crystal & space group & case & method & remark & work function [eV] \\
\hline
VPd2NiGe2 & P-4m2 & (001) surface, 6.6 Å film & DFT-HSE06 & doubtful & 4.76 \\
Mo6Nb5Ti & Immm & (001) face, 13.5 Å thick & DFT-r2SCAN & - & 4.58 \\
FeGaAl & I4mm & (110) surface, 10.7 Å film & DFT (LDA) & doubtful & 4.61 \\
MoTa3W & C2/m & (010) face, 6.8 Å thick & DFT-r2SCAN & - & 4.80 \\
GaIn4P4Sb & Imm2 & (010) face, 6.3 Å thick & DFT-PBEsol & doubtful & 4.64 \\
Nb3W & R-3m & (0001) face, 5.6 Å thick & r2SCAN+SOC & - & 3.60 \\
Au3Pd2Sn2 & C2/m & (100) face, 13.8 Å thick & vdW-DF3-opt2 & - & 4.73 \\
As2GaY6 & P-62m & (10-10) face, 13.6 Å thick & HISS & - & 2.88 \\
CoSe2 & - & (001) film, about 10 Å thick, with Te for the outermost Se & DFT (LDA) & - & 5.02 \\
S4SnW & - & substitutional aluminum on the tin site (Al_Sn) in a sheet, 1 in every 6 substituted & DFT-HSE06 & doubtful: the cells may differ in a second way, such as a distortion that only some of them made, so their differences needn't come from the stated change & 6.13 \\
Nb5Ta4Ti & P4/mmm & (110) face, 9.3 Å thick & DFT-r2SCAN & - & 4.72 \\
AuLuSi & P-6m2 & (11-20) face, 4.3 Å thick & DFT-HSE06 & - & 4.24 \\